Computed values

Formula	Space group	Case	Method	Remark	Result
Lu7Bi8RhO32	C2	(011) surface plane	r2SCAN	may be polar	surface energy per unit area 0.9 J/m^2
CoC2N4H2	Pnnm	-	r2SCAN+rVV10	-	volumetric mass density 2.61 g/cc; decomposition energy ΔEd (compound minus competing phases) 169 meV per atom; atomization energy per atom 4.88 eV atom⁻¹
ZnInAsTe	R3m	(11-20) surface plane	r2SCAN	-	valence band maximum below the vacuum level 5.3 eV
Sr3CaO4	Pm-3m	S interstitial	the study of a defect (r2SCAN, against HSE06's band edges)	-	energy of formation of the defect with the Fermi energy at the gap centre, in the growth limit that favours it 4.07 eV; interstitial E_f at EF = Eg/2 (elemental chemical potential) 2.69 eV
HfNiGa	P-62m	-	r2SCAN	-	ΔEf -0.7 eV atom⁻¹
HfPdCu	P4/nmm	-	r2SCAN	-	net magnetic moment μ 0.0 μ_B/atom
Ag2Ga2Te3Se	C2	-	HSE06	-	calculated Eg (direct) 1.26 eV
Zr2CuAs	P21/m	(100) surface plane	r2SCAN	-	surface energy per unit area 1.4 J/m^2
Cu2CdSnTe2S2	C2	neutral Cu vacancy	r2SCAN+rVV10	-	vacancy-induced change in total magnetic moment 0.00 μ_B
MnVO4	Cmcm	-	r2SCAN+U	-	maximum atomic magnetic moment μ_max 3.28 μ_B; magnetic polarization J 0.00 T; energy gain of the FM state over the most stable alternative spin configuration -8 meV per magnetic atom
SrAg8In4	I4/mmm	(321) surface plane	r2SCAN	perhaps lowered by a distortion	surface energy per unit area 0.7 J/m^2
Pb3SnTe4	P4/mmm	(310) surface plane	r2SCAN+rVV10	-	surface energy per unit area 0.4 J/m^2